DFT results

monoclinic Mo$_{4}$O$_{11}$ / rev-vdW-DF2 (remark: has imaginary modes) / energy of a Pnma structure above this one: 0.004 eV/atom / energy of a Pna21 structure above this one: 0.003 eV/atom